{"compound": "La2Ir5B4", "space_group": "Fmmm", "method": "r2SCAN", "atomic volume [Å3/atom]": 14.5}
{"compound": "Ni4Ta2O9", "space_group": "Pbcn", "method": "r2SCAN", "atomic volume [Å3/atom]": 10.5}